First-principles data

At the DFT-PBEsol level, the (1 0 0) tetragonal Au2SrP surface in I-4m2, No. 119 (t_film = 8.7 Å) shows a workfunction of 3.66 eV.
At the DFT-r2SCAN level, Ca replacing Mg (CaMg) in tetragonal Pt2TiMgSr in I-4m2, No. 119 (1 in every 5 substituted) shows a unit-cell edge length a of 4.334 Å, a c-axis length of 11.48 Å, an average nearest-neighbor distance at the 4-coordinate dopant site of 2.713 Å and a change in average atomic volume of 2.044 %.
At the DFT-HSE06 level, the (11-20) hexagonal HfBaAs2 surface in P63/mmc, No. 194 (t_film = 10.0 Å) (remark: doubtful) shows an electron affinity of 3.15 eV.
According to DFT-PBEsol, a neutral Si antisite on the Pd site (SiPd) (5-fold site) in tetragonal Pd3IrSc2Si4 in P-4m2, No. 115 (40-site supercell) has an average DOS within approximately ±0.4 eV of the Fermi level of 0.395 states/eV per atom.
At the DFT-r2SCAN level, the neutral Pt vacancy (VPt) (site 3 of 4) in tetragonal PdPt9Hf2 in P4/mmm, No. 123 (24-site supercell) (remark: doubtful) shows an average DOS within approximately ±0.4 eV of the Fermi level of 0.760 states/eV per atom.
According to DFT-r2SCAN, S substituting for O (site 1 of 5) in Ba2TiSnO6 in Pmm2 (1 in 24) has an energy of substitution of 3.92 eV.
At the sX-LDA level, the (10-10) surface of In2S3 in R-3c (7.6 Å film) shows a calculated Eg^dir of 2.093 eV. Measurements on bulk In2S3 (β, I41/amd) find a smallest direct gap of 2.0 eV (300 K, optical).
At the DFT (LDA) level, Ga replacing Zn (GaZn) in chalcopyrite ZnSiAs2 in I-42d, No. 122 (1 in every 8 substituted) (remark: doubtful: it includes the strain energy of another functional's geometry) shows an energy of substitution of 0.65 eV.
At the revPBE0 level, Ba3NiO4 in R-3c shows a calculated largest Eg near the Fermi energy of 4.377 eV, a calculated HOMO-LUMO energy gap ΔEHL of 4.377 eV and a maximum local spin moment of 1.538 μ_B.
According to DFT-HSE06, neutral B in an interstitial position (B_i) in hexagonal In3Cu2Au3Pd in P-62m, No. 189 (27-site supercell) has an average DOS within approximately ±0.4 eV of the Fermi level of 0.234 states/eV per atom.
At the DFT (LDA) level, a neutral B antisite on the P site (BP) (site 4 of 4) in trigonal B3P2Sb in P3m1, No. 156 (48-site supercell) (remark: doubtful: the moment doesn't fit the electron count, so bands are partly filled on this k-mesh) shows a net spin magnetisation per cell of 0.631 μ_B and a maximum local spin moment of 0.140 μ_B.
At the DFT (LDA) level, a sheet of NbMoS4 in Pmmn (2 layers) shows a workfunction of 6.30 eV.
At the vdW-DF level, the (0 1 0) orthorhombic Pt2Ru5 surface in Immm, No. 71 (t_film = 9.5 Å) (remark: doubtful: it includes the strain energy of another functional's geometry) shows a surface energy per unit area of 2.52 J/m2.
According to DFT-PBEsol, Al replacing Ru (AlRu) (site 1 of 2) in 9R-RuBaO3 (1 in every 6 substituted) has an average DOS within approximately ±0.4 eV of the Fermi level of 0.561 states/eV per atom.
According to DFT-PBEsol, neutral O in an interstitial position (O_i) in tetragonal In8ZnMg2 in P4/mmm, No. 123 (33-site supercell) has a max. displacement of host atoms of 0.665 Å.
At the rVV10 level, Te replacing Se (TeSe) in monoclinic PdSe2 in P21/c, No. 14 (12.5% Te doping) shows a calculated HOMO-LUMO energy gap ΔEHL of 0.000 eV.
According to MEAM (force field), the (0 0 1) orthorhombic Pt2Co surface in Cmcm, No. 63 (t_film = 7.6 Å) has a surface energy per unit area of 2.33 J/m2.
At the DFT-HSE06 level, Fr4OCl2 in I4/mmm shows a volume of 44.6 Å³ per atom.
According to PBEsol+D3, the (100) surface of Cd5SeTe4 in I-4m2 (9.1 Å film) has an ionisation energy of 5.38 eV.
At the DFT-r2SCAN level, Ni replacing Sn (NiSn) in cubic SnTa3 in Pm-3n, No. 223 (1 in every 8 substituted) shows an energy of substitution of 1.00 eV.
At the r²SCAN+rVV10 level, a neutral Ga antisite on the In site (GaIn) (next to 1 In, 1 S and 2 Se) in monoclinic GaIn3Se2S2 in Pm, No. 6 (32-atom supercell, referenced to the pure elements) (remark: doubtful: it includes the strain energy of another functional's geometry) shows a defect formation enthalpy ΔHf of -0.09 eV.
At the SG4 level, Sc replacing Sr (ScSr) in trigonal Cu2LaSrAs2 in P-3m1, No. 164 (1 in every 4 substituted) shows an average DOS within approximately ±0.4 eV of the Fermi level of 0.476 states/eV per atom.
At the DFT-HSE06 level, Co substituting for Ni in inverse spinel NiFe2O4 in Imma (1 in 4) (remark: doubtful) shows a calculated largest Eg near the Fermi energy of 1.234 eV, a calculated HOMO-LUMO energy gap ΔEHL of 0.000 eV, a net spin magnetisation per cell of 35 μ_B and a maximum local spin moment of 4.161 μ_B.
At the BEEF-vdW level, the (1 0 0) tetragonal Al2Pd5Y surface in I4/mmm, No. 139 (t_film = 4.1 Å) shows a workfunction of 4.30 eV.